[HSE06] Be31CrO32 in Cm: calculated energy gap = 3.26 eV
[r2SCAN] ZnCo₂Hf₂ in P4/mbm: bulk elastic modulus = 136 GPa
[r2SCAN+rVV10] CuAg₂SbTe₄ in I4̄2m: formation energy = -0.01 eV per atom
[r2SCAN] kappa-Al₂O₃: formation energy = -3.28 eV per atom [lab value: formation enthalpy = -397 kcal/mol (κ, 298 K)]
[r2SCAN] Pd₂Mg₁₀La in Fmmm, V_Pd× center, Pd-rich: defect formation energy = 2.53 eV
[the study of a defect (r2SCAN, against HSE06's band edges)] Zr3Pt3Sb4 in I-43d, Al on Zr's site: mid-gap defect formation energy in the most favourable chemical-potential limit = 2.04 eV
[r2SCAN] Sc₁₆MnGe₁₅O₅₆ in R3̄m (remark: the magnetic order is undecided): net magnetization = 0.03 μB/atom
[HSE06] CdMgSi₂As₄ in I4̄: calculated energy gap = 1.88 eV
[r2SCAN+rVV10] La₂AsS in R3̄m: density ρ = 5.84 g cm⁻³, cohesive energy = 5.82 eV per atom, DOS(E_F) = 0.363 per eV per atom
[r2SCAN+rVV10] ScKTe₂ in R3̄m: density ρ = 4.41 g cm⁻³, energy relative to the most stable decomposition products = -85 meV atom⁻¹, cohesive energy = 4.02 eV per atom
[r2SCAN] hübnerite (WMnO₄): rigidity modulus = 56 GPa, E = 149 GPa
[r2SCAN+rVV10] CdNa₂Ge₂Se₆ in Cc, Znᵢ center (remark: with the framework broken): binding energy for single-Zn insertion = -0.09 eV
[r2SCAN] Ga₂ZnZr in P4/mmm: rigidity modulus = 73 GPa, E = 180 GPa
[r2SCAN+rVV10] YAg3P2S8 in C2/c: volume = 21.7 Å3/atom
[B3LYP] AlZn₁₆Mg₇As₁₆ in C2/m: volume = 20.1 Å3/atom
[r2SCAN] SrAu2 in Imma, neutral Sr vacancy, Sr-rich: defect formation energy = 3.21 eV